Computed values

r2SCAN+rVV10//rev-vdW-DF2 predicts that the decomposition of surface-bound MoBr4 to surface-bound MoBr3 and Br on Mo(110) with 8.0 coadsorbed N atoms per nm² (1.12 nm² cell) (remark: the same calculation in rev-vdW-DF2 missed its lab check on clean surfaces' barriers; the saddle has no imaginary mode on a rigid slab; the layer rearranges into a higher form than its reference, and a lower one may exist; the clean surface's value is doubtful) has a ΔE_a,app (covered − clean), with gas-phase reference states of 3.63 eV.
r2SCAN+rVV10//rev-vdW-DF2 gives BH* dissociation into B* and H* on F-covered Rh(111) (13.9 F atoms nm⁻²) (1.01 nm² cell) (remark: the same calculation in rev-vdW-DF2 missed its lab check on clean surfaces' barriers; only an estimate, as no saddle converged; the slab's lower magnetic state isn't used) a ΔE_a,app (covered − clean), with gas-phase reference states of 2.60 eV.
rev-vdW-DF2 predicts that the reaction Ru(dmbd)(CO)3* → Ru(CO)3* + dmbd* on Ru(0001) precovered with 7.5 H per nm² (1.59 nm² cell, dmbd: 2,3-dimethylbutadiene) (remark: this method missed its lab check on clean surfaces' barriers; the clean surface's value is doubtful; DFT didn't follow the whole path) has a ΔE_a,app (covered − clean), with gas-phase reference states of 0.35 eV.
r2SCAN+rVV10//rev-vdW-DF2 gives the reaction Ir(EtCp)(cod)* → Ir(cyclo[CCH2CH2CHCHCH2CH2CH])(EtCp)* + H* on Ir(111) precovered with 3.7 NH per nm² (1.61 nm² cell, cod: 1,5-cyclooctadiene) (remark: the same calculation in rev-vdW-DF2 missed its lab check on clean surfaces' barriers; the search may have missed a lower arrangement of the layer; it binds differently on the clean surface) a ΔE_a,app (covered − clean), with gas-phase reference states of 0.38 eV.